HSE06 predicts that Cu3GeTa2NbO11 (C2/c) (temperature: 400) has a mean lattice thermal conductivity with one isotope of each element at 400 K by the Boltzmann equation in HSE06 of 1.95 W/(m K), a share of the heat-carrying phonons' scattering that is by four-phonon collisions at 400 K by the Boltzmann equation in HSE06 of 26.8 % and a free path beyond which half of the heat is carried at 400 K by the Boltzmann equation in HSE06 of 5.4 nm.